Calculated properties

1. SiO2(101) surface (α-cristobalite) bearing 4.9 OH/nm² as single silanols, reaction O-Hf(NEtMe)3* + glycol → O-Hf(NEtMe)2(OCH2CH2OH)* + HNEtMe (co-reactant's ligand exchange; following O-H* + Hf(NEtMe)4 → O-Hf(NEtMe)3* + HNEtMe; the grafted Hf is bonded to one O and one OH of the surface), 1.63 nm² slab cell: transition-state theory on rev-vdW-DF2//r2SCAN+rVV10 (remark: r2SCAN+rVV10 missed its lab check on barriers) log10 of the rate constant in s⁻¹ from the adsorbed state at 100 °C 10.6, log10 of the rate constant in s⁻¹ from the adsorbed state at 200 °C 11.0, log10 of the rate constant in s⁻¹ from the adsorbed state at 300 °C 11.2, log10 of the rate constant in s⁻¹ from the adsorbed state at 400 °C 11.4
2. H-terminated Si(100)-(2×1) with one H per dimer atom, reaction Si-H* + GaMe3 → Si-GaMe2* + CH4 (ligand exchange on a hydrogen-ended surface), 1.18 nm² slab cell: transition-state theory on HSE06-D3(BJ)//r2SCAN+rVV10 (remark: not checked against measurements) log10 of the rate constant in s⁻¹ from the adsorbed state at 300 °C 3.0, log10 of the rate constant in s⁻¹ from the adsorbed state at 400 °C 4.4
3. otherwise bare Si(001)-2×1 surface with rebonded SB-type steps, reaction H* + H* → H2(g) (recombinative desorption) at two neighbouring rebonded atoms at a step's foot (Si-H and Ge-H), 4.73 nm² slab cell: transition-state theory on r2SCAN+rVV10 (remark: this method missed its lab check on barriers; a structure isn't fully relaxed; the steps were kept buckled, though a level form with spins is lower in some methods) log10 of the rate coefficient for crossing the barrier, in s⁻¹, at 400 °C -0.1, log10 of the rate coefficient for crossing the barrier, in s⁻¹, at 600 °C 3.0, log10 of the rate coefficient for crossing the barrier, in s⁻¹, at 800 °C 5.0, log10 of the rate coefficient for crossing the barrier, in s⁻¹, at 1000 °C 6.4